Calculated properties

Within DFT (LDA), substitutional O on the N site (O_N) in V3AsN in Cmcm, no. 63 (1 out of 6) (remark: doubtful: it includes the strain energy of another functional's geometry) is found to have a substitution energy E_sub of -0.66 eV.
Within DFT-r2SCAN, substitutional Ge on the In site (Ge_In) in InSc2YN4 in Cmmm, no. 65 (1 out of 6) is found to have a cell parameter a of 6.481 angstrom, a b of 9.326 angstrom, a unit cell dimension c of 3.275 angstrom, an avg. dopant–NN distance (6 neighbors) of 2.166 angstrom and a change in average atomic volume of -1.463 %.
Within DFT-r2SCAN, substitutional Ge on the O site (Ge_O) (1-fold site) in tetragonal PTO in P4mm, no. 99 (1 out of 18) is found to have a net spin magnetisation per cell of 2 μ_B and a largest local spin magnetic moment μ_spin of 0.493 μ_B.
RhCo2NiAl4 in R-3m was studied in OFR2 (remark: doubtful: it includes the strain energy of another functional's geometry), where its enthalpy of formation equals -0.71 eV atom⁻¹.